formula	space group	functional	result
orthorhombic Cr2O8OsTl	Cmmm, #65	r2SCAN+U	Bader volume averaged over Tl sites 14.5 Å³; Bader volume averaged over Cr sites 7.9 Å³; Bader volume averaged over Os sites 9.6 Å³; Bader volume averaged over O sites 11.6 Å³
tetragonal thorium tetraboride	P4/mbm, #127	DFT (r2SCAN)	Bader volume averaged over Th sites 19.5 Å³; Bader volume averaged over B sites 8.7 Å³
Rb2Ga2Sb2Se	C2/m	r2SCAN+rVV10	Bader volume averaged over Rb sites 30.1 Å³; Bader volume averaged over Ga sites 19.5 Å³; Bader volume averaged over Sb sites 47.5 Å³; Bader volume averaged over Se sites 36.4 Å³
monoclinic F3NaO8Pr2S2	C2/c, #15	DFT (r2SCAN)	Bader volume averaged over Na sites 8.7 Å³; Bader volume averaged over Pr sites 15.9 Å³; Bader volume averaged over S sites 3.4 Å³; Bader volume averaged over O sites 14.4 Å³; Bader volume averaged over F sites 12.9 Å³
monoclinic K3NdP2S8	P21/c, #14	r2SCAN+rVV10	Bader volume averaged over K sites 21.8 Å³; Bader volume averaged over Nd sites 18.7 Å³; Bader volume averaged over P sites 9.8 Å³; Bader volume averaged over S sites 31.8 Å³
orthorhombic C2RhZr4	Cmcm, #63	DFT (r2SCAN)	Bader volume averaged over Zr sites 14.1 Å³; Bader volume averaged over Rh sites 26.4 Å³; Bader volume averaged over C sites 15.3 Å³
Nb3Mn2Al3	Immm	DFT (r2SCAN)	Bader volume averaged over Nb sites 18.1 Å³; Bader volume averaged over Mn sites 15.0 Å³; Bader volume averaged over Al sites 14.3 Å³
orthorhombic Br4CaLiNa	Imma, #74	r2SCAN+rVV10	Bader volume averaged over Na sites 9.2 Å³; Bader volume averaged over Li sites 4.1 Å³; Bader volume averaged over Ca sites 13.6 Å³; Bader volume averaged over Br sites 42.7 Å³
monoclinic C10H12AgAsF6N4	C2/c, #15	r2SCAN+rVV10	Bader volume averaged over Ag sites 23.4 Å³; Bader volume averaged over C sites 10.0 Å³; Bader volume averaged over As sites 5.0 Å³; Bader volume averaged over N sites 13.9 Å³; Bader volume averaged over H sites 5.2 Å³; Bader volume averaged over F sites 14.7 Å³
Y8AsP4S3	R-3m	DFT (r2SCAN)	Bader volume averaged over Y sites 15.2 Å³; Bader volume averaged over As sites 32.2 Å³; Bader volume averaged over P sites 30.2 Å³; Bader volume averaged over S sites 28.5 Å³
orthorhombic Al9Ca3Zn2	Immm, #71	DFT (r2SCAN)	Bader volume averaged over Ca sites 14.0 Å³; Bader volume averaged over Zn sites 21.5 Å³; Bader volume averaged over Al sites 21.2 Å³
Sc3PtIn3Sn2	P-62m	DFT (r2SCAN)	Bader volume averaged over Sc sites 13.3 Å³; Bader volume averaged over Pt sites 26.1 Å³; Bader volume averaged over In sites 22.3 Å³; Bader volume averaged over Sn sites 33.4 Å³
tetragonal CoPt5	P4/mmm, #123	DFT (r2SCAN)	Bader volume averaged over Co sites 9.8 Å³; Bader volume averaged over Pt sites 15.7 Å³
monoclinic Ca2NaPuS4	P2/m, #10	DFT (r2SCAN)	Bader volume averaged over Na sites 9.0 Å³; Bader volume averaged over Ca sites 13.4 Å³; Bader volume averaged over Pu sites 20.7 Å³; Bader volume averaged over S sites 32.4 Å³
monoclinic Ba6Bi2Br3I	C2/m, #12	r2SCAN+rVV10	Bader volume averaged over Ba sites 31.6 Å³; Bader volume averaged over Bi sites 59.6 Å³; Bader volume averaged over I sites 51.6 Å³; Bader volume averaged over Br sites 41.8 Å³
cubic Ni4UZn	F-43m, #216	DFT (r2SCAN)	Bader volume averaged over U sites 18.3 Å³; Bader volume averaged over Ni sites 12.1 Å³; Bader volume averaged over Zn sites 13.0 Å³